At the GGA-PBEsol level, Ge₄Te₃Se (No. 160) shows a directionally averaged hole effective mass (harmonic mean) of 0.101 m0, a modulus of rigidity (Hill average) of 28.98 GPa, a Hill-averaged Young's modulus of 70.73 GPa, an elastic constant C11 of 95.96 GPa, an elastic constant C12 of 21.01 GPa and an elastic constant C13 of 27.55 GPa. According to PBE+D3(BJ), Sn₄As₃P (No. 221) has a formation energy per atom of -0.10 eV per atom. At the LDA level, InCoZr₆Sb (No. 189) (remark: doubtful: it includes the strain energy of another functional's geometry) shows a formation energy per atom of -0.47 eV per atom. At the HSE06@PBE level, the (100) surface of Ga₂SeS (No. 31) (film thickness 3.7 Å) shows a valence band maximum below the vacuum level of 6.24 eV.